First-principles data

As2S3 in P-1, no. 2 by r2SCAN+D3, for its lowest face → specific surface energy 0.19 J/m2
Ti3Zn3C in Fd-3m by r2SCAN, for its lowest face → specific surface energy 1.98 J/m2, work function 4.05 eV
Nb2SSe2 in P21/m, no. 11 by r2SCAN+D4, for its lowest face → specific surface energy 0.32 J/m2, work function 4.77 eV
Fe2O5Sr3 in Immm, no. 71 by r2SCAN, for its lowest face → specific surface energy 0.71 J/m2, surface ionization energy 2.18 eV